DFT results

Task: estimate the HSE06 result for F₁₄Mg₂Ti₂Xe in P-1.
Answer: computed band gap 4.9 eV

Q: What does HSE06 give for AlCaLiSb₂ in P3m1?
A: The computed band gap is 0.7 eV.

Task: estimate the r2SCAN result for Cu₃Ni₂ in C2/m.
Answer: computed band gap 0.0 eV

Q: What does r2SCANh give for As₂Ga₂GeSe₂Si₂ in P2₁?
A: The computed band gap is 1.9 eV.

Task: estimate the r2SCAN result for CaO2 in Immm.
Answer: computed band gap 2.6 eV

Task: estimate the r2SCAN result for Ge₂Pd₅Sn in I4/mcm.
Answer: computed band gap 0.0 eV

Task: estimate the HSE06 result for BaSnO2S in P4/mmm.
Answer: computed band gap 0.0 eV

Q: What does r2SCAN+rVV10 give for Mg4Se3S in R-3m?
A: The computed band gap is 2.5 eV.

Q: What does HSE06 give for O₁₂OsSm₆ in R-3 (remark: 4f levels left out)?
A: The computed band gap is 1.4 eV.

Q: What does HSE06 give for Na₂O₃P in C2/m?
A: The computed band gap is 6.2 eV.

Task: estimate the DD-r2SCANH with spin-orbit coupling result for Hg₃O₆V₂ in P-1.
Answer: computed band gap 1.6 eV

Task: estimate the r2SCANh result for Bi2Ti3O9 in Cc.
Answer: computed band gap 3.4 eV